First-principles data

Te2As2S, Sb substituting for Te (site 1 of 2) in a sheet, 1 in 12
functional: PBEsol
remark: doubtful
work function: 5.17 eV

Pd3AuBi2Sb6 [R-3], (0001) surface, 3.7 Å film
functional: r2SCAN
work function: 4.25 eV

Sc5MnCu4 (110) [No. 123], slab thickness = 6.7 Å
functional: r2SCAN+rVV10
work function: 3.57 eV

RuPt2 [I4/mmm], (001) surface, 17.5 Å film
functional: HISS
work function: 5.43 eV

V2Pt3Zn (110) [No. 123], slab thickness = 3.8 Å
functional: BEEF-vdW
work function: 4.96 eV

Au3AgZn4 (11-20) [No. 166], slab thickness = 6.6 Å
functional: optPBE-vdW
work function: 4.80 eV

Sc2Al3Ge2 (100) [No. 12], slab thickness = 9.6 Å
functional: PBEsol
work function: 4.01 eV

HfZr5Ru4 [P4/mmm], (110) surface, 6.9 Å film
functional: r2SCAN
work function: 4.19 eV

CaLa4Ag5 [P4/mmm], (110) surface, 7.8 Å film
functional: HSE06
work function: 2.90 eV

Pd5In2Ge (100) [No. 55], slab thickness = 5.6 Å
functional: PBEsol
work function: 4.59 eV

RhPtGe [F-43m], (110) surface, 4.1 Å film
functional: r2SCAN+SOC
work function: 5.11 eV

LaZn2GaGe [Imm2], (010) surface, 4.3 Å film
functional: PBEsol
work function: 4.28 eV

Mg5Rh6Bi (010) [No. 65], slab thickness = 13.2 Å
functional: HSE06
work function: 4.26 eV

LaNi4Ge2 (101) [No. 140], slab thickness = 10.5 Å
functional: HSE06
work function: 3.47 eV

AgCu2Zn3 [P4/mmm], (110) surface, 4.0 Å film
functional: r2SCAN+SOC
work function: 4.32 eV

VCr (010) [No. 65], slab thickness = 8.3 Å
functional: r2SCAN+rVV10
work function: 5.07 eV

Ca3N2 (10-10) [No. 167], slab thickness = 5.3 Å
functional: LDA
work function: 1.85 eV

Ru5PdGa6 (001) [No. 71], slab thickness = 12.7 Å
functional: r2SCAN
work function: 4.79 eV

OsBiSe (100) [No. 14], slab thickness = 12.0 Å
functional: optPBE-vdW
remark: doubtful
work function: 4.57 eV

LuHCl, neutral vacant hydrogen site in a sheet, calculated in a cell of 24 atoms
functional: r2SCAN+SOC
remark: doubtful
work function: 3.71 eV

HfZrNb2N4 (11-20) [No. 156], slab thickness = 7.6 Å
functional: r2SCAN
work function: 3.89 eV

Hf2TaSSe5, neutral sulfur-on-selenium antisite defect (site 2 of 5) in a sheet, calculated in a cell of 27 atoms
functional: BEEF-vdW
remark: doubtful
work function: 5.12 eV

Ag2GeSbS4 (010) [No. 31], slab thickness = 12.0 Å
functional: r2SCAN
remark: doubtful
work function: 4.76 eV

HfTa4Si3 (101) [No. 140], slab thickness = 4.5 Å
functional: PBEsol
work function: 4.17 eV